Computed values

Formula, Symmetry, Functional, Result
CuAuF6, P21/c, DFT (r2SCAN), density of states effective mass for electrons 2.5 m₀; 300 K effective density of conduction-band states N_C 9.8e+19 cm^-3; spacing of the two lowest conduction bands in the spin channel of the CBM 0.00 eV; absolute energy difference between the majority- and minority-spin conduction band edges 0.54 eV; hole effective mass m_p* 0.57 m₀; hole density-of-states effective mass 1.3 m₀
C16H12N2, #14, r2SCAN+rVV10, density of states effective mass for electrons 7.5 m₀; 300 K effective density of conduction-band states N_C 5.2e+20 cm^-3; energy separation between the two lowest conduction bands 0.00 eV; hole effective mass m_p* 6.4 m₀; hole density-of-states effective mass 8.2 m₀; N_v at room temperature 5.8e+20 cm^-3
langasite-type BNGS, -, DFT (r2SCAN), density of states effective mass for electrons 2.0 m₀; 300 K effective density of conduction-band states N_C 7.2e+19 cm^-3; energy separation between the two lowest conduction bands 0.45 eV; hole effective mass m_p* 5.6 m₀; hole density-of-states effective mass 8.3 m₀; N_v at room temperature 6e+20 cm^-3
C15H16O2S, #2, r2SCAN+rVV10, density of states effective mass for electrons 4.8 m₀; 300 K effective density of conduction-band states N_C 2.7e+20 cm^-3; energy separation between the two lowest conduction bands 0.08 eV; hole effective mass m_p* 20 m₀; hole density-of-states effective mass 9.4 m₀; N_v at room temperature 7.3e+20 cm^-3